Computed values

Calculations on CoAuIn2 (Cmmm) (+1% biaxial strain in the (100) plane) with GGA-PBE (remark: doubtful: the average over energy may be far from the value at the Fermi level itself, and can even change the other way) yield an electronic density of states near the Fermi level (within about 0.4 eV) of 0.664 states/eV per atom and a near-EF spin polarization of -42.48 %. With GGA-PBEsol, we obtain for orthorhombic FeCoPtNi (Pmmm) a length of lattice vector a of 3.588 Å, a lattice parameter b of 3.606 Å, a cell length c of 3.682 Å, a ρ of 12.84 g/cc, a mean distance to the closest neighbouring atom of 2.544 Å and a min. Co–1NN distance of 2.544 Å.